DFT results

## one F atom replacing one O atom in a-InGaZnO4 cooled at a rate of 270 K ps⁻¹, site: O, original bond lengths: O–Zn 1.87 and 1.98 Å, O–In 2.08 and 2.22 Å
DD-PBE0 results
remark: a learned potential made the glass; not checked against measurements; one site in one model; includes a lasting rearrangement of the glass
E_c − ε(+1/-1): -0.28 eV